First-principles data

In experiments on SiO2 (quartz, P3121), the mean surface energy is 0.78 J/m² (powder). r2SCAN gives the (0001) surface of alpha-quartz SiO2 (P3121) (5.5 Å film) (remark: doubtful: it includes the strain energy of another functional's geometry) a surface energy of 2.6 J/m². SevenNet-0+D3(BJ) (machine-learned potential) predicts that a N dopant on an O site (site 1 of 6) in Ba₃O₁₆P₄Sr₃ (C2/m, monoclinic) (1 in 16) has a substitution energy of 5.1 eV. MACE-MPA-0 (machine-learned potential) gives Ge₂Si₂TaTi (F222, orthorhombic) a shear modulus (Hill average) of 117.9 GPa, a Young's modulus (Hill average) of 287.2 GPa, a Poisson's ratio (Hill average) of 0.218, a longitudinal speed of sound in a polycrystal of 6.464 km/s, a transverse speed of sound in a polycrystal of 3.883 km/s and an elastic Debye temperature of 515.9 K. MACE-MPA-0 (machine-learned potential) predicts that InGaTe2 (I222) has a highest zone-centre vibration of the computed cell of 195.1 cm⁻¹. LDA gives D019 Mg₃Sn a lattice constant a of 6.196 Å, a lattice constant c of 5.130 Å, a density of 3.732 g/cm³, a mean distance to the nearest neighbour of 3.090 Å and a shortest distance between two atoms of 3.087 Å. r2SCAN predicts that the rock salt scandium nitride (001) surface (4.5 Å film) has an ionization potential of 3.4 eV. HSE06@PBE predicts that a two-dimensional (2D) nanosheet of MoSe₃TeW (remark: doubtful) has an electron affinity of 3.2 eV. PBE predicts that the (10-10) surface of TaMoN2 (P-3m1) (5.0 Å film) has a work function of 4.6 eV. PBEsol+D3(BJ) gives the chalcopyrite cadmium germanium arsenide (110) surface (6.3 Å film) an electron affinity of 4.6 eV. SevenNet-l3i5 (machine-learned potential) gives ordered Sb₂S₁.₅Te₁.₅ (Cm, monoclinic) a lowest optical phonon at the zone centre (negative if imaginary) of -44.16 cm⁻¹. PBE predicts that Co₂Fe (P3̄m1, trigonal) has a net moment of 1.9 μB per atom. MACE-MPA-0 (machine-learned potential) predicts that a neutral Sn vacancy (site 2 of 5) in SiSn (Cm) (30-atom cell, Si-rich) has a defect formation energy of 1.5 eV.